Compound	Space group	System	Functional	Remark	Result	experimental value
Pb2SeBr2	R-3m, #166	-3.6% [1-100] uniaxial strain	rev-vdW-DF2	-	conduction-band effective mass 0.26 mₑ	-
Sr3Ru2O7	I4/mmm	-0.8% biaxial strain in the (001) plane	DFT (PBEsol)	-	theoretical band-gap energy 0.00 eV	-
niobium molybdenum aluminum carbide NbMoAlC	P-3m1, #164	-	DFT (PBEsol)	-	bulk modulus K 198 GPa	-
cadmium zirconium oxide CdZrO3	Pnma, #62	-	DFT (PBEsol)	-	θD from the mean sound velocity 473.5 K	-
CdZn5S5Se	P3m1, #156	-	PET-OMAD-S (machine-learned potential)	-	volume per atom 20.6 A^3/atom	-
Sc5Ag4Cd	P4/mmm	-	r2SCAN meta-GGA	-	D_calc 6.280 g cm⁻³; nearest-neighbor distance averaged over all atoms 2.960 Å; cell parameter a 3.416 Å; c lattice constant 17.42 Å; average nearest-neighbor distance at the 8-coordinate Cd site 3.058 Å	-
Y-Rh-Li-In compound Y3Rh2LiIn3	P-62m, #189	-	r2SCAN meta-GGA	-	D_calc 7.151 g cm⁻³; nearest-neighbor distance averaged over all atoms 2.840 Å; cell parameter a 7.649 Å; c lattice constant 3.776 Å; average nearest-neighbor distance at the 9-coordinate Li site 2.878 Å	-
ScOF	Pmmn, #59	-	r2SCAN+D3(BJ)	doubtful	conduction-band effective mass 1.90 mₑ	-
Mn-Rh-Pt compound MnRh2Pt6	C2/m, #12	same cell size and shape as MnRh2Ni6	DFT (PBEsol)	-	total magnetic moment per atom 0.24 μB per atom	-
Sr-Cu-Al compound Sr2Cu2Al	R-3m, #166	(0001) biaxial strain, ε = -2.4%	r2SCAN meta-GGA	-	electronic density of states near the Fermi level (within about 0.2 eV) 0.633 states/eV per atom; average in-plane normal stress (+ tensile, − compressive) -2.983 GPa	-
sodium lanthanum titanium oxide NaLaTi2O6	R3, #146	-	r2SCAN meta-GGA	doubtful	conduction-band effective mass 0.92 mₑ	-
Sc3Ti5N8	R-3m	-	AM05	-	electronic density of states near the Fermi level (within about 0.4 eV) 0.359 states/eV per atom	-
Ti-Co-Ga compound Ti3Co2Ga3	P-62m, #189	-	PET-OMat-S (machine-learned potential)	-	volume per atom 14.5 A^3/atom	-
Sn2Ge5Te7	R-3m, #166	-1% [0001] uniaxial strain	DFT (PBEsol)	-	ΔE vs. the undeformed cell 0.583 meV atom⁻¹; σ (uniaxial, tension positive) -0.648 GPa	-
Mn3STe2	P3m1	-	MS1	-	electronic density of states near the Fermi level (within about 0.4 eV) 0.373 states/eV per atom; DOS spin polarization near EF -84.46 %; max. atomic spin moment ms 4.511 μ_B	-
Hf-Pt compound Hf5Pt3	P-4m2, #115	-	r2SCAN meta-GGA	-	volume per atom 18.5 A^3/atom	-
Fe-Ga-Al compound FeGaAl	I4mm, #107	under an applied pressure of 2 GPa	HSE06 hybrid DFT	-	volume per atom 12.3 A^3/atom	-
MnRuSi2	P21	-	DFT (PBEsol)	-	E_form -0.61 eV/atom	-
V2Pt2Se5Te3	P3m1, #156	spin polarization neglected	rev-vdW-DF2	-	theoretical band-gap energy 0.00 eV	-
Mn-Pd compound Mn2Pd3	I4/mmm, #139	parallel spins	MS-B86bl	-	electronic density of states near the Fermi level (within about 0.4 eV) 0.447 states/eV per atom; DOS spin polarization near EF -16.44 %; max. atomic spin moment ms 4.045 μ_B	Mn2Pd3 (phase not stated): ordered moment 4.3 μB (for Mn, neutron diffraction)
InGaAl2Sb4	P222	-	DFT (PBEsol)	-	cell parameter a 3.132 Å; lattice parameter b 7.781 Å; c lattice constant 7.844 Å; D_calc 6.303 g cm⁻³; nearest-neighbor distance averaged over all atoms 2.821 Å	-
SiC2N4	Pn-3m, #224	+3.6% biaxial strain parallel to (111), zero out-of-plane strain	TASK	-	E_onset (α = 10 μm⁻¹) 5.536 eV; 589 nm reflectivity 5.150 %; optical constant n at 589 nm 1.587; optical constant k at λ = 589 nm 0.000; optical constant n at 193 nm 1.563; optical constant k at λ = 193 nm 1.229	-
CaTiGe2O7	C2, #5	(001) biaxial strain, ε = -0.5%	r2SCAN meta-GGA	-	ΔE vs. the undeformed cell 0.463 meV atom⁻¹; average in-plane normal stress (+ tensile, − compressive) -0.946 GPa	-
Ti-Mo-Co-Al compound Ti3MoCoAl5	P4mm, #99	-	PET-OMat-S (machine-learned potential)	without LO-TO splitting	maximum zone-center phonon frequency (no LO-TO splitting) 348 cm-1	-